Computed values

DD-r2SCAN predicts that antimony on the hafnium site in ordered Hf₀.₅Zr₀.₅O₂ [#7] (net spin moment: 1 μB for charge -2, 0 μB for charge -3, metastable defect configuration for charge -3) (remark: one charge is never the lowest (negative U); the same atoms are lower as another defect) has a mass-weighted displacement ΔQ between the charge states (-2/-3) of 6.04 amu^½ Å and a largest displacement of an atom between the charge states (-2/-3) of 0.47 Å.

DD-r2SCAN predicts that the silicon-fluorine pair (Si(C)–Fᵢ) in 4H-SiC [#186] (at the h site of C, total magnetic moment 1 μ_B for q = 0 and 0 μ_B for q = -1) (remark: one charge is never the lowest (negative U)) has a mass-weighted displacement ΔQ between the charge states (0/-1) of 1.55 amu^½ Å and a largest displacement of an atom between the charge states (0/-1) of 0.23 Å.

DFT-HSE06 predicts that iridium on the aluminum site in AlN (M_tot = 1 μ_B at q = +1, M_tot = 2 μ_B at q = 0) has a mass-weighted displacement ΔQ between the charge states (+1/0) of 1.41 amu^½ Å and a largest displacement of an atom between the charge states (+1/0) of 0.12 Å.

DFT-HSE06 predicts that Ti on Hf's site next to interstitial N in monoclinic HfO2 [P21/c] (net spin 0 μB at charge +3 and 1 μB at charge +2, in a metastable form at charge +2) (remark: it has rearranged away from the named sites) has a mass-weighted displacement ΔQ between the charge states (+3/+2) of 1.94 amu^½ Å and a largest displacement of an atom between the charge states (+3/+2) of 0.14 Å.